Simulation summary

InGaN2 (space group P3m1), (11-20) surface, 10.1 Å film
functional: PET-MAD-S 1.6+D3(BJ) (machine-learned potential)
γ_surf: 1.59 J/m2